Calculated properties

r2SCAN+rVV10 gives tetragonal Pd₂YGe₂ in I4/mmm a density of states within about 0.2 eV of the Fermi energy of 0.486 states/eV per atom.
r2SCAN+rVV10 predicts that monoclinic Ni₃Ti₂ in C2/m (using the Ti₂Pt₃ cell parameters) has a density of states within about 0.2 eV of the Fermi energy of 1.050 states/eV per atom.
r2SCAN+rVV10 gives Rh2Ni3 in Immm (-1.5% biaxial strain in the (100) plane) a density of states within about 0.2 eV of the Fermi energy of 0.977 states/eV per atom, a degree of spin polarisation around E_F of -62.72 % and a largest on-site spin moment of 0.952 Bohr magnetons.
rSCAN predicts that cubic Tl₄SbBi₃ in P4̄3m (using the In₄SbBi₃ cell parameters) has a density of states within about 0.2 eV of the Fermi energy of 0.136 states/eV per atom.